DFT results

La2MgO2 (space group I4/mmm); LDA; volume: 22.7 Å³/atom
GaHCl (space group I4/mmm, #139); WC; volume: 24.4 Å³/atom
InZnHf2 (space group P4/mmm, #123); HISS; volume: 19.7 Å³/atom
ZnCuSr2O4 (space group P4/mmm, #123); r2SCAN+D4; volume: 15.7 Å³/atom
AlNiRuMg (space group F-43m, #216); PBEsol; volume: 13.1 Å³/atom
SnMgPb2Se4 (space group P2/m, #10); r2SCAN+rVV10+SOC; volume: 26.2 Å³/atom
GaPtSc (space group P6_3/mmc, #194); BEEF-vdW; volume: 17.5 Å³/atom
Pb2GeSn (space group Pmm2, #25), 1.5 GPa; r2SCAN+rVV10+SOC; volume: 33.4 Å³/atom